First-principles data

We ran DFT (r2SCAN) on Hf2CoPt9 (P4/mmm, No. 123) and found that its ΔEf is -0.8 eV/atom.
When ZrV3S6 (P6322, No. 182) is calculated with DFT (r2SCAN), the ΔEf is -1.3 eV/atom.
We ran r2SCAN+U on Tl4NpO5 (I4/m, No. 87) and found that its ΔEf is -1.7 eV/atom.
When Li2MnCrF6 (P1, No. 1) is calculated with r2SCAN+U, the ΔEf is -2.9 eV/atom.
When MnNi15Sn4 (P4/mmm) is calculated with DFT (r2SCAN), the ΔEf is -0.1 eV/atom.
When Sc2NbRh5 (Pbam) is calculated with DFT (r2SCAN), the ΔEf is -0.8 eV/atom.
When NaLuTe2 (P-3m1) is calculated with r2SCAN+rVV10, the ΔEf is -1.5 eV/atom.
When C14H12Ag2N2O4 (C2/c, No. 15) is calculated with r2SCAN+rVV10, the ΔEf is -0.2 eV/atom.
When Pd3S2 (C2/c) is calculated with DFT (r2SCAN), the ΔEf is -0.3 eV/atom.
We ran DFT (r2SCAN) on CaPbGeO5 (C2/c, No. 15) and found that its ΔEf is -1.9 eV/atom.
We ran DFT (r2SCAN) on Gd5In3O (I4/mcm, No. 140) and found that its ΔEf is -1.1 eV/atom.
When SrCaRh2Si2 (P4mm, No. 99) is calculated with DFT (r2SCAN), the ΔEf is -0.9 eV/atom.
We ran DFT (r2SCAN) on Ca3UP4 (P2/c, No. 13) and found that its ΔEf is -1.3 eV/atom.
When Ba3Ca3Cr2N8 (P212121, No. 19) is calculated with DFT (r2SCAN), the ΔEf is -1.1 eV/atom.
We ran DFT (r2SCAN) on Hf4AlC2Se (P-6m2, No. 187) and found that its ΔEf is -1.0 eV/atom.
We ran DFT (r2SCAN) on double perovskite Ca2LaRuO6 and found that its ΔEf is -2.6 eV/atom.
We ran DFT (r2SCAN) on BaPuO2N (P4/mmm, No. 123) and found that its ΔEf is -2.5 eV/atom.
We ran DFT (r2SCAN) on YNbSi (I4/mmm, No. 139) and found that its ΔEf is -0.7 eV/atom.
When Ba4Pd3 (R-3m, No. 166) is calculated with DFT (r2SCAN), the ΔEf is -0.5 eV/atom.
We ran DFT (r2SCAN) on La2IrGe3 (Fmmm, No. 69) and found that its ΔEf is -0.9 eV/atom.
We ran DFT (r2SCAN) on Mg4ZrZn5 (P4/mmm, No. 123) and found that its ΔEf is -0.1 eV/atom.
When BaUON2 (P4/mmm, No. 123) is calculated with DFT (r2SCAN), the ΔEf is -2.1 eV/atom.
We ran DFT (r2SCAN) on SrPd4CuSb2 (R-3m, No. 166) and found that its ΔEf is -0.5 eV/atom.
We ran DFT (r2SCAN) on CaScCu2Ga2 (P-3m1, No. 164) and found that its ΔEf is -0.5 eV/atom.
We ran DFT (r2SCAN) on K2IrTe3O12 (C2/m) and found that its ΔEf is -1.2 eV/atom.
We ran r2SCAN+rVV10 on C7H4EuO5P (Pna21, No. 33) and found that its ΔEf is -1.0 eV/atom.
We ran DFT (r2SCAN) on CaSn5 (P6/mmm, No. 191) and found that its ΔEf is -0.2 eV/atom.
We ran r2SCAN+rVV10 on KErMgCl6 (P-31c, No. 163) and found that its ΔEf is -2.5 eV/atom.
We ran DFT (r2SCAN) on Pb2ZrF8 (Pnma, No. 62) and found that its ΔEf is -3.3 eV/atom.
We ran DFT (r2SCAN) on IrZnIn4 (I4/mcm) and found that its ΔEf is -0.2 eV/atom.
We ran DFT (r2SCAN) on YBi2TaO7 (Imma, No. 74) and found that its ΔEf is -2.5 eV/atom.
We ran DFT (r2SCAN) on MgSc6Se8 (Fm-3m, No. 225) and found that its ΔEf is -1.8 eV/atom.